{"compound": "BePbS2", "space_group": "Pmc21", "method": "PBEsol+U", "average electron effective mass [m_0]": 0.53}
{"compound": "Li6Cl2IBr3", "space_group": "P1", "method": "PBEsol+D3", "remark": "doubtful", "harmonic mean of the directional hole effective masses [m_0]": 1.458}
{"compound": "Hf2V3Co", "space_group": "R-3m", "method": "PBEsol", "formation enthalpy [eV/atom]": -0.20}
{"compound": "Rb2AgAuTe2", "space_group": "P-6m2", "method": "HSE06", "formation enthalpy [eV/atom]": -0.76}
{"compound": "fluorite-type PtSn2", "system": "under biaxial strain of +2.4% in the (110) plane, other dimensions fixed", "method": "SCAN", "density of electronic states g(E) within roughly 0.2 eV on either side of the Fermi level [states/eV per atom]": 0.329, "average Fermi velocity [10⁵ m/s]": 8.927}
{"compound": "Cd2Sn2AsBiSb2", "space_group": "C2", "method": "PBEsol", "bulk elastic modulus [GPa]": 42}
{"compound": "KRbAl2S4", "space_group": "Pm", "method": "WC", "remark": "doubtful: the cell and its end members may not have kept one structure", "mixing energy relative to RbAlS2 and KAlS2 in the Ama2 structure [meV atom⁻¹]": 0.514}
{"compound": "CaGeTe2", "space_group": "P1", "method": "optB88-vdW", "average volume per atom [Å^3/atom]": 31.5}